Computed values

Rh$_2$Si (space group Pnma) (Co2Si-type structure, axes b < a < c, in shear on (010) along [001], other stresses relaxed) was studied in DFT-r2SCAN, where its strain energy (at 17.5% shear strain) equals 94.5 meV/atom, its strain energy (at 21% shear strain) equals 122.0 meV/atom, its strain energy (at 24.5% shear strain) equals 149.9 meV/atom, its strain energy (at 28% shear strain) equals 177.7 meV/atom and its strain energy (at 31.5% shear strain) equals 204.7 meV/atom. An ordered alloy with tungsten at a site fraction x = 1/16 on the ruthenium sublattice of Ru (space group P6$_3$/mmc) (neutral Ru15W cell of symmetry P-6m2, in tension along [0001], other stresses relaxed) was studied in DFT-r2SCAN, where its strain energy (at 14.1% tensile strain) equals 349.9 meV/atom, its strain energy (at 14.4% tensile strain) equals 360.5 meV/atom and its strain energy (at 15% tensile strain) equals 381.5 meV/atom. Within DFT-r2SCAN, an ordered alloy with beryllium at a site fraction x = 1/16 on the germanium sublattice of Ge (space group Fd$\bar{3}$m) (neutral Ge15Be cell of symmetry F-43m, in shear on (111) along [11-2], other stresses relaxed) is found to have a strain energy (at 21% shear strain) of 88.8 meV/atom, a strain energy (at 24.5% shear strain) of 117.8 meV/atom, a strain energy (at 28% shear strain) of 148.5 meV/atom, a strain energy (at 31.5% shear strain) of 180.2 meV/atom, a strain energy (at 35% shear strain) of 212.4 meV/atom and a strain energy (at 38.5% shear strain) of 245.1 meV/atom. Within DFT-r2SCAN, InP (space group P6$_3$mc) (wurtzite structure, in tension along [10-10], other stresses relaxed) is found to have a strain energy (at 1% tensile strain) of 0.7 meV/atom, a strain energy (at 2.5% tensile strain) of 4.6 meV/atom, a strain energy (at 5% tensile strain) of 18.2 meV/atom, a strain energy (at 7.5% tensile strain) of 40.2 meV/atom, a strain energy (at 10% tensile strain) of 69.8 meV/atom and a strain energy (at 12.5% tensile strain) of 106.0 meV/atom.